| formula | method | thermodynamically stable charge state with the Fermi level at mid-gap [e] | q_max (stable charge states) [e] | stable charge state, min. [e] |
|---|---|---|---|---|
| WSe2 (2H, freestanding monolayer, 2% biaxial tension) with Ta in place of one W atom | HSE06 hybrid DFT | -1 | 0.00 | -1 |